Computed values

Si(100)-(2×1), with one Br on each dimer atom, one impact of a neutral 75 eV Ar atom, incident along the normal, aimed at a point 0.1 Å from the highest atom, which is Br, on a line that passes 0.10 Å from Br 2.1 Å above the top and 0.70 Å from Si at the top, slab at 0 K, depths below the host's highest atom, negative above it | r²SCAN molecular dynamics (remark: one trajectory, not a mean) | E_kin,slab(t = 0.7 fs): 0.00 eV | E_kin,slab(t = 4.1 fs): 0.00 eV | E_kin,slab(t = 7.5 fs): 0.00 eV | E_kin,slab(t = 11 fs): 0.05 eV | E_kin,slab(t = 14.8 fs): 2.92 eV | E_kin,slab(t = 16.6 fs): 15.75 eV
pristine W(100), one impact of a neutral 25 eV He atom, normal incidence, impact parameters 0.90 Å to top-layer W and 1.31 Å to W at depth 1.5 Å, slab at 0 K, depth measured from the topmost host atom, positive inward | r²SCAN molecular dynamics (remark: one trajectory, not a mean) | E_kin,slab(t = 0.4 fs): 0.00 eV | E_kin,slab(t = 2.2 fs): 0.00 eV | E_kin,slab(t = 4.1 fs): 0.00 eV | E_kin,slab(t = 6 fs): 0.00 eV | E_kin,slab(t = 8.1 fs): 0.03 eV | E_kin,slab(t = 10.5 fs): 0.45 eV